Relaxed structures from a DFT study of these cases:
- solid Hf(C9H19O4Si2)2(OSiMe3)2 (C9H19O4Si2 has SMILES C[Si](C)(C)OC(=O)C=C([O-])O[Si](C)(C)C); molecular crystal, hypothetical packing copied from the Zr analogue
- gaseous Hf(C9H19O4Si2)2(OSiMe3)2 (C9H19O4Si2 has SMILES C[Si](C)(C)OC(=O)C=C([O-])O[Si](C)(C)C); hypothetical packing copied from the Zr analogue

They can include metastable forms, forms that only their symmetry keeps from distorting, and reference structures, such as a clean host or a free molecule. Many lattices were held, and may come from another functional.

The crystal (HfSi6C24H56O10), relaxed in rev-vdW-DF2 with the lattice free:
{"group": "C2/c", "cell": {"a": 21.464, "b": 11.075, "c": 18.779, "beta": 114.76}, "sites": [["C", "8f", 0.0055, 0.0599, 0.63], ["C", "8f", 0.01, 0.4811, 0.1363], ["C", "8f", 0.0734, 0.3078, 0.4975], ["C", "8f", 0.075, 0.0415, 0.646], ["C", "8f", 0.1149, 0.0429, 0.2014], ["C", "8f", 0.1292, 0.2843, 0.0365], ["C", "8f", 0.1371, 0.2197, 0.8798], ["C", "8f", 0.1431, 0.4372, 0.4046], ["C", "8f", 0.1639, 0.025, 0.0083], ["C", "8f", 0.183, 0.3628, 0.7279], ["C", "8f", 0.2039, 0.3151, 0.259], ["C", "8f", 0.2414, 0.1076, 0.3808], ["H", "8f", 0.0016, 0.4384, 0.9017], ["H", "8f", 0.0209, 0.4879, 0.6963], ["H", "8f", 0.0265, 0.2629, 0.4946], ["H", "8f", 0.0574, 0.4405, 0.1379], ["H", "8f", 0.0864, 0.3804, 0.5416], ["H", "8f", 0.0971, 0.0929, 0.6129], ["H", "8f", 0.0999, 0.3671, 0.0111], ["H", "8f", 0.1011, 0.2905, 0.845], ["H", "8f", 0.1134, 0.2505, 0.0817], ["H", "8f", 0.1151, 0.2404, 0.5191], ["H", "8f", 0.1353, 0.1457, 0.8398], ["H", "8f", 0.136, 0.4764, 0.3478], ["H", "8f", 0.1436, 0.0541, 0.47], ["H", "8f", 0.1465, 0.2903, 0.6967], ["H", "8f", 0.1524, 0.3268, 0.2571], ["H", "8f", 0.1581, 0.4498, 0.7047], ["H", "8f", 0.1606, 0.4903, 0.9489], ["H", "8f", 0.1614, 0.0084, 0.0648], ["H", "8f", 0.1841, 0.3086, 0.0659], ["H", "8f", 0.1845, 0.3696, 0.4209], ["H", "8f", 0.1891, 0.2592, 0.9042], ["H", "8f", 0.1923, 0.3578, 0.7902], ["H", "8f", 0.1923, 0.1213, 0.3849], ["H", "8f", 0.2028, 0.3429, 0.2021], ["H", "8f", 0.2185, 0.0345, 0.02], ["H", "8f", 0.2188, 0.3401, 0.5722], ["H", "8f", 0.2394, 0.3769, 0.3037], ["H", "8f", 0.2446, 0.4886, 0.6085], ["Hf", "4e", 0, 0.1394, 0.25], ["O", "8f", 0.0271, 0.0072, 0.8353], ["O", "8f", 0.0289, 0.1396, 0.9267], ["O", "8f", 0.0405, 0.254, 0.3361], ["O", "8f", 0.0937, 0.1093, 0.2435], ["O", "8f", 0.1803, 0.0585, 0.2124], ["Si", "8f", 0.0614, 0.3669, 0.3989], ["Si", "8f", 0.1157, 0.1648, 0.9611], ["Si", "8f", 0.2352, 0.1566, 0.2828]]}

A free molecule (24 C, 56 H, 1 Hf, 10 O and 6 Si atoms), relaxed in rev-vdW-DF2:
97
pbc="F F F"
H 0.373 -4.34 1.096
H -0.192 1.053 -4.362
H -1.279 -1.304 4.807
H -2.918 -0.626 4.935
H -1.844 -0.113 3.603
H -4.986 -1.401 2.404
H -4.352 -2.562 1.212
H -3.653 -0.921 1.321
H -3.868 -4.576 3.597
H -4.391 -3.376 4.805
H -2.776 -4.116 4.926
H 2.072 -2.597 -3.512
H 3.631 -1.761 -3.688
H 2.311 -1.008 -2.747
H 5.292 -4.117 -2.485
H 3.775 -5.048 -2.492
H 4.721 -4.9 -0.991
H 3.867 -0.815 -0.037
H 5.343 -1.299 -0.911
H 4.826 -2.212 0.528
H 1.083 4.865 -1.269
H 2.673 5.086 -0.503
H 1.647 3.699 -0.04
H 4.916 2.67 -1.144
H 4.413 1.438 -2.328
H 3.621 1.517 -0.729
H 3.912 3.784 -4.384
H 4.3 5.025 -3.167
H 2.725 5.052 -3.996
H -1.729 -3.633 -2.68
H -3.32 -3.891 -1.929
H -2.098 -2.876 -1.112
H -4.381 -1.273 -5.144
H -4.912 -2.793 -4.382
H -3.348 -2.72 -5.229
H -3.808 -0.254 -1.025
H -5.205 -1.211 -1.584
H -4.718 0.25 -2.477
H -1.715 3.652 -1.529
H -3.356 4.245 -1.164
H -3.11 2.563 -1.697
H -4.6 1.527 0.832
H -4.816 3.172 1.477
H -3.995 1.932 2.458
H -1.534 3.868 2.759
H -2.343 5.093 1.747
H -0.724 4.495 1.304
H 1.592 -1.414 3.753
H 3.175 -0.957 4.432
H 3.052 -1.511 2.743
H 4.455 1.092 1.771
H 4.545 1.756 3.42
H 3.741 2.684 2.13
H 1.164 2.857 3.925
H 1.958 1.898 5.2
H 0.401 1.363 4.518
O -1.544 -3.173 2.355
O 2.153 -3.45 -0.516
O 1.585 2.422 -3.101
O -1.928 -0.651 -3.559
O -0.942 -1.277 1.332
O 1.222 -1.423 -0.29
O 0.937 1.376 -1.233
O -1.123 -0.363 -1.486
O -1.449 1.523 0.717
O 1.321 0.804 1.595
C -0.724 -2.54 1.506
C 1.205 -2.664 0.02
C 0.779 1.532 -2.508
C -1.056 -0.059 -2.727
C 0.284 -3.278 0.886
C -0.15 0.854 -3.295
C -2.151 -0.97 4.222
C -4.068 -1.755 1.906
C -3.529 -3.733 4.22
C 2.803 -1.961 -2.987
C 4.395 -4.362 -1.894
C 4.463 -1.678 -0.366
C 1.966 4.33 -0.882
C 4.048 2.12 -1.543
C 3.493 4.391 -3.566
C -2.522 -3.147 -2.089
C -4.036 -2.155 -4.582
C -4.337 -0.62 -1.918
C -2.685 3.374 -1.084
C -4.121 2.317 1.432
C -1.7 4.198 1.72
C 2.55 -0.918 3.525
C 3.902 1.669 2.529
C 1.368 1.831 4.272
Si -2.828 -2.358 3.168
Si 3.45 -2.812 -1.454
Si 2.776 3.308 -2.224
Si -3.204 -1.655 -2.986
Si -2.465 2.82 0.699
Si 2.264 0.847 2.946
Hf -0.015 0.278 0.277

A free molecule (24 C, 56 H, 1 Hf, 10 O and 6 Si atoms), relaxed in rev-vdW-DF2:
97
pbc="F F F"
H 0.386 -4.161 1.264
H 0.424 1.22 -4.134
H -1.831 -1.059 4.832
H -3.499 -0.467 4.643
H -2.242 0.02 3.47
H -5.172 -1.559 2.021
H -4.353 -2.754 0.985
H -3.778 -1.063 1.027
H -3.937 -4.58 3.496
H -4.674 -3.377 4.583
H -3.024 -3.968 4.897
H 1.083 -3.505 -3.435
H 2.314 -2.524 -4.265
H 1.148 -1.736 -3.175
H 4.632 -4.319 -3.036
H 3.363 -5.321 -2.288
H 4.643 -4.604 -1.278
H 4.631 -1.528 -0.69
H 3.385 -0.499 -1.443
H 4.675 -1.226 -2.445
H 4.705 3.69 -3.54
H 4.83 5.082 -2.437
H 3.485 4.985 -3.601
H 2.62 5.431 -0.199
H 1.452 4.117 0.101
H 1.284 5.157 -1.341
H 3.561 1.886 0.191
H 4.886 3.069 0
H 4.753 1.696 -1.125
H -3.134 -3.498 -2.063
H -2.019 -2.458 -1.132
H -1.469 -3.242 -2.635
H -3.797 -0.927 -5.438
H -4.394 -2.456 -4.746
H -2.732 -2.353 -5.376
H -3.825 0.064 -1.262
H -5.11 -0.872 -2.069
H -4.49 0.617 -2.823
H -1.523 3.816 -1.302
H -3.229 4.293 -1.117
H -2.813 2.627 -1.595
H -4.452 1.475 0.785
H -4.886 3.106 1.349
H -4.076 1.968 2.454
H -1.843 4.113 2.976
H -2.631 5.244 1.846
H -0.927 4.784 1.607
H 1.057 -1.641 4.032
H 0.682 -0.091 4.829
H 2.169 -0.976 5.254
H 3.354 -1.819 1.949
H 4.506 -1.157 3.135
H 4.312 -0.37 1.548
H 3.688 2.348 2.932
H 3.865 1.611 4.544
H 2.362 2.466 4.114
O -1.619 -3.038 2.415
O 2.031 -3.331 -0.505
O 2.106 2.499 -2.664
O -1.576 -0.27 -3.548
O -1.075 -1.156 1.332
O 1.069 -1.31 -0.335
O 1.107 1.581 -0.883
O -1.093 0.08 -1.386
O -1.324 1.751 1.012
O 1.34 0.582 1.866
C -0.797 -2.397 1.574
C 1.112 -2.527 0.055
C 1.15 1.7 -2.17
C -0.792 0.29 -2.612
C 0.263 -3.11 1.014
C 0.287 1.07 -3.066
C -2.608 -0.811 4.091
C -4.19 -1.88 1.637
C -3.732 -3.684 4.103
C 1.757 -2.641 -3.32
C 3.99 -4.427 -2.147
C 4.005 -1.396 -1.586
C 4.122 4.394 -2.925
C 2.009 4.651 -0.683
C 4.171 2.43 -0.545
C -2.326 -2.751 -2.146
C -3.513 -1.801 -4.83
C -4.201 -0.271 -2.239
C -2.511 3.472 -0.955
C -4.117 2.319 1.41
C -1.915 4.409 1.917
C 1.498 -0.709 4.421
C 3.772 -0.885 2.359
C 3.152 1.803 3.726
Si -3.043 -2.302 3.053
Si 2.942 -2.901 -1.898
Si 3.099 3.484 -1.655
Si -2.911 -1.28 -3.141
Si -2.44 2.955 0.851
Si 2.414 0.209 3.061
Hf -0.005 0.422 0.466
